IGZO in P2/m, complex of the gallium vacancy and a tungsten dopant on an indium site, Ga and Zn ordered in rows, charge +2, spin 1, on the In site with 6 O at a mean 2.19 Å, about C1 symmetry, nucleus: In with 6 O at 2.11 to 2.29 Å, 4.99 Å from the atom with the most spin by PBEsol on HSE06 geometries -> NQCC of ¹¹⁵In 207 MHz, atomic spin population (Voronoi partitioning) -0.001 electrons
cubic indium oxide, gallium dopant on an indium site, charge +1, spin 1/2, on the In site with 6 O at a mean 2.18 Å, about C1 symmetry, nucleus: In with 5 O at 2.09 to 2.19 Å, 2.54 Å from the atom with the most spin by PBEsol on HSE06 geometries -> NQCC of ¹¹⁵In -144 MHz, atomic spin population (Voronoi partitioning) -0.001 electrons